Computed values

Formula, Case, Method, Remark, Result
gas-phase dissociation SnF4(CO)⁺ (in loosely held pieces) → SnF3(CO) + F⁺, -, ωB97M-V//ωB97X-D3(BJ), not checked against measurements; DFT may falsely share the charge between the ion's pieces, energy of dissociation at 0 K 9.69 eV
fifth intermediate in the aqueous cleavage of the Si-N bond of Si(NH2)2(OH)-N(SiH3)2 (a cluster model of silicon nitride) by HF with H3O⁺, "3 further explicit waters, etchant at 1 mol/L, its parts already together, associative path; at this point: adduct", B3LYP-D4/C-PCM, -, Si–N distance to the leaving group 1.990 Å; Si–F distance to the incoming group 1.706 Å; angle between the newly formed bond and the leaving-group bond 88 degrees